C1 Pb1 S1 Si1, 2D sheet | WC (remark: doubtful) | ionization potential (IP) 4.46 eV
Br1 N1 Zr1, 2D sheet, +2% biaxial strain in its plane | DFT-PBEsol | ionization potential (IP) 6.47 eV
Mo1 S2, 2D sheet | DFT-PBE | ionization potential (IP) 5.85 eV
Mg1 O4 Sn3, 2D sheet, +1.5% biaxial strain in its plane | TPSS (remark: doubtful) | ionization potential (IP) 4.66 eV
S2 Se1 Te1 Zr2, 2D sheet | r²SCAN+SOC | ionization potential (IP) 5.17 eV
Cl4 F2 Zr3, 2D sheet, +1.5% uniaxial strain in its plane, at right angles to a shortest lattice vector, other dimensions held | HSE06@PBE | ionization potential (IP) 4.15 eV
Br4 Cu1 Sb1, 2D sheet | DFT (LDA) | ionization potential (IP) 5.10 eV
S1 Sb2 Se1 Te1, 2D sheet, +1.5% biaxial strain in its plane | DFT (LDA) (remark: doubtful) | ionization potential (IP) 5.22 eV
Zr2SnPtSe8, sheet, +1.6% uniaxial strain along a shortest lattice vector | DFT-PBE | ionization potential (IP) 5.45 eV
Bi2 Te3, 2D sheet, -1% biaxial strain in its plane | DFT-PBE | ionization potential (IP) 5.39 eV
La2 O1 Se2, 2D sheet | optB88-vdW | ionization potential (IP) 4.97 eV
Sb4 Se3 Te3, 2D sheet, +1.5% biaxial strain in its plane | DFT-PBE | ionization potential (IP) 5.20 eV